First-principles data

CoBi2Se4 (space group R-3m) by rev-vdW-DF2 → V/N 24.2 A^3/atom